DFT results

CuAu(101) on Bi2O3(010) (bismite structure)
functional: r2SCAN+rVV10 with HSE06 band edges
n-type barrier height: 1.34 eV

NiAs/AlSb(001) metal-semiconductor junction
functional: r2SCAN with HSE06 band edges
remark: this method failed a lab check: a barrier's change between two contacts on one III–V crystal; this method failed a lab check: a barrier's change between two nitrides or other such compounds on Si or Ge
n-type barrier height: 1.00 eV
p-type barrier height: 0.58 eV

InGaAs2(112) [zincblende (110)] covered by ScNi2(110)
functional: r2SCAN+rVV10 with HSE06 band edges
remark: this method failed a lab check: a barrier's change between two metals on one substrate
n-type barrier height: 0.05 eV
p-type barrier height: 0.51 eV

SrZn2P2(10-11) covered by Hf(10-10)
functional: r2SCAN+rVV10 with HSE06 band edges
remark: this method failed a lab check: a barrier's change between two metals on one substrate
n-type barrier height: 0.26 eV
p-type barrier height: 1.18 eV

NiSb on Ge(110)
functional: r2SCAN with HSE06 band edges
remark: this method failed its lab check
n-type barrier height: 0.66 eV
p-type barrier height: -0.01 eV

R-3m Bi(0001) on Pnma CaTiO3(010)
functional: r2SCAN+rVV10 with HSE06 band edges
remark: this method failed a lab check: a barrier's change between two metals on one substrate
n-type barrier height: 0.68 eV
p-type barrier height: 3.25 eV

Pb(111)/GaTe monolayer junction
functional: r2SCAN+rVV10 with HSE06 band edges
remark: this method failed a lab check: a barrier's change between two contacts, against spectra
n-type barrier height: 0.43 eV
p-type barrier height: 1.692 eV

AlInN2(100) [wurtzite (11-20)] covered by HoMg(110)
functional: r2SCAN+rVV10 with HSE06 band edges
remark: this method failed a lab check: a barrier's change between two metals on one substrate; 4f levels left out
n-type barrier height: 0.19 eV
p-type barrier height: 2.32 eV

Co dopant on the interfacial Ni site of the NiSi(001)/Si(001) contact, 1.12·10¹⁴ at./cm²
functional: DFT (r2SCAN)
remark: an idealized interface; this method failed its lab check
n-type SBH: 0.64 eV
barrier height for hole injection from the contact: 0.14 eV

Cr3Si on Si(111), with segregated P
functional: r2SCAN with HSE06 band edges
remark: this method failed its lab check
n-type barrier height: 0.63 eV
p-type barrier height: 0.49 eV

cubic HfO2(111) covered by SrNb4O6(001)
functional: r2SCAN+rVV10 with HSE06 band edges
remark: this method failed a lab check: a barrier's change between two metals on one substrate
n-type barrier height: 1.57 eV
p-type barrier height: 3.86 eV

a-Nd0.7Y0.3O1.5/4H-SiC
functional: r2SCAN with hybrid band edges
remark: a learned potential made the glass; this method failed a lab check: barrier for electrons; 4f levels left out
conduction-edge offset (Nd0.7Y0.3O1.5 relative to 4H-SiC): -0.101 eV

PtP2(100) covered by VN(100)
functional: r2SCAN+rVV10 with HSE06 band edges
remark: this method failed a lab check: a barrier's change between two metals on one substrate
n-type barrier height: 1.26 eV
p-type barrier height: 0.49 eV

Cd/AlN(0001) metal-semiconductor junction
functional: r2SCAN with HSE06 band edges
remark: this method failed its lab check
n-type barrier height: 2.11 eV
p-type barrier height: 3.49 eV

TiN(001)/Si(001) interface with Ga substituted for Si, 1.35·10¹⁴ at./cm²
functional: DFT (r2SCAN)
remark: an idealized interface; this method failed its lab check
n-type SBH: 0.66 eV
barrier height for hole injection from the contact: 0.12 eV

a-Hf0.9Zr0.1O2/Si
functional: r2SCAN with hybrid band edges
remark: a learned potential made the glass; this method failed its lab check
conduction-edge offset (Hf0.9Zr0.1O2 relative to Si): 1.395 eV
valence-edge offset (hole barrier): 3.613 eV

RhSi/Si(001) metal-semiconductor junction, with interfacial B
functional: r2SCAN with HSE06 band edges
remark: this method failed its lab check
n-type barrier height: 0.79 eV
p-type barrier height: 0.33 eV

Pd3P/GaSb(110) metal-semiconductor junction
functional: r2SCAN with HSE06 band edges
remark: this method failed its lab check
n-type barrier height: 0.42 eV
p-type barrier height: 0.12 eV

Pd(111) on BaO(110) (rock salt structure)
functional: r2SCAN+rVV10 with HSE06 band edges
n-type barrier height: 1.46 eV

Cmcm TiSi2(001) on P63/mmc MoSe2(0001)
functional: r2SCAN+rVV10 with HSE06 band edges
remark: this method failed a lab check: a barrier's change between two metals on one substrate
n-type barrier height: 0.44 eV
p-type barrier height: 0.96 eV

LaCuOS(001) covered by Dy(10-10)
functional: r2SCAN+rVV10 with HSE06 band edges
remark: this method failed a lab check: a barrier's change between two metals on one substrate; 4f levels left out
n-type barrier height: 1.33 eV
p-type barrier height: 1.52 eV

Dy2O3(110) covered by VB(010)
functional: r2SCAN+rVV10 with HSE06 band edges
remark: this method failed a lab check: a barrier's change between two metals on one substrate; 4f levels left out
n-type barrier height: 1.18 eV
p-type barrier height: 4.31 eV

AlF3(0001) covered by Pm(0001)
functional: r2SCAN+rVV10 with HSE06 band edges
remark: this method failed a lab check: a barrier's change between two metals on one substrate; 4f levels left out
n-type barrier height: 2.16 eV
p-type barrier height: 8.58 eV

Pd(001) on TiO2(110) (brookite structure)
functional: r2SCAN+rVV10 with HSE06 band edges
n-type barrier height: 0.71 eV
measured: Pd on TiO2: Schottky barrier for electrons = 0.67 eV (initial value in air, before hydrogen exposure)

NiSi2(110)/WS2 monolayer junction
functional: r2SCAN+rVV10 with HSE06 band edges
remark: this method failed a lab check: a barrier's change between two contacts, against spectra
n-type barrier height: 0.975 eV
p-type barrier height: 1.091 eV

SrMg2Sb2(10-11) covered by Ti2N(111)
functional: r2SCAN+rVV10 with HSE06 band edges
remark: this method failed a lab check: a barrier's change between two metals on one substrate
n-type barrier height: 0.28 eV
p-type barrier height: 1.02 eV

TaV2/O-terminated diamond(110) metal-semiconductor junction
functional: r2SCAN with HSE06 band edges
remark: this method failed its lab check
n-type barrier height: 3.99 eV
p-type barrier height: 1.30 eV

hexagonal BN(0001) covered by Ni3Se2(10-11)
functional: r2SCAN+rVV10 with HSE06 band edges
remark: this method failed a lab check: a barrier's change between two metals on one substrate
n-type barrier height: 3.21 eV
p-type barrier height: 2.31 eV

Ti3Ir/InAlAs2(110) metal-semiconductor junction
functional: r2SCAN with HSE06 band edges
remark: this method failed its lab check
n-type barrier height: 0.35 eV
p-type barrier height: 1.01 eV

a-Sc0.7Nb0.3O1.8/Si
functional: r2SCAN with hybrid band edges
remark: a learned potential made the glass; this method failed its lab check
conduction-edge offset (Sc0.7Nb0.3O1.8 relative to Si): 0.519 eV
valence-edge offset (hole barrier): 3.813 eV

SiC(110) [F-43m] covered by TaC(100)
functional: r2SCAN+rVV10 with HSE06 band edges
remark: this method failed a lab check: a barrier's change between two metals on one substrate
n-type barrier height: 0.48 eV
p-type barrier height: 1.74 eV

P6/mmm ScB2(10-11) on P-3m1 Ag2BaS2(0001)
functional: r2SCAN+rVV10 with HSE06 band edges
remark: this method failed a lab check: a barrier's change between two metals on one substrate
n-type barrier height: -0.03 eV
p-type barrier height: 2.01 eV